DFT results

Compound & System & Functional & Remark & Transition level above valence band of amorphous InGaZnO4 (+2/0) [eV] \\
\hline
V_O defect in the interface region of a-SiO2 on a-InGaZnO4, interface model 2 & 1.7 Å into the amorphous SiO2 from interface 1 & TASK & one site in one model; includes a wider rearrangement of the stack; the same calculation in HSE06 missed its lab check & 1.42 \\